Q: What does r2SCAN meta-GGA give for the (100) surface plane of La2Ni2Zn3Al intermetallic (Cm) (terminated by La over 2 Zn)?
A: The workfunction is 2.33 eV.